Compound	Space group	Method	Cohesive energy in the random-phase approximation [eV per atom]
As1 F6 Li1	#148	the RPA on formation and cohesion (on r2SCAN's orbitals)	3.64
Al1 O6 Ta1 Ti1	#150	the RPA on formation and cohesion (on r2SCAN's orbitals)	6.59